hybrid DFT (HSE06) predicts that RuBC (#38) has a N(E) within ~0.4 eV of E_F of 0.482 states/eV per atom, a Hill-averaged shear modulus G_H of 170.1 GPa, a Hill-averaged Young's modulus of 432.8 GPa, a Poisson's ratio (Voigt–Reuss–Hill average) of 0.272, a longitudinal acoustic velocity (polycrystalline average) of 8.382 km/s and a polycrystalline transverse sound velocity of 4.689 km/s.